DFT results

Task: estimate the RPBE//rev-vdW-DF2 result for the elementary step SiBr* + * → Br* + Si* on Mo(110) with 14.3 Si/nm² pre-adsorbed (cell cross-section 1.12 nm^2) (remark: the surface itself rearranges; the layer rearranges into a higher form than its reference, and a lower one may exist; a lower path, on which other bonds change too, may exist).
Answer: reverse activation barrier from the separately adsorbed products 0.80 eV